Calculated properties

Task: estimate the DD-PBE0 on HSE06 geometries result for Cl on C's site next to vanadium (V, which isn't a vacancy) on Si's site in 4H-SiC (P63mc) (4H polytype, charge +2, spin 1, on the quasi-cubic site of C and the quasi-cubic site of Si, about C3v symmetry, nucleus: Cl with 3 Si at 2.29 Å and 1 V at 2.35 Å, part of the defect, 2.35 Å from the atom with the most spin) (remark: the isotropic part lacks core polarization).
Answer: isotropic hyperfine parameter A_iso of chlorine-35 -7.27 MHz and anisotropic ³⁵Cl hyperfine parameter b (A∥ = a + 2b) -0.57 MHz